DFT results

Compound  Space group  Functional  Calculated minimum direct energy gap [eV]
antifluorite Rb2S  Fm-3m  hybrid DFT (HSE06)  3.28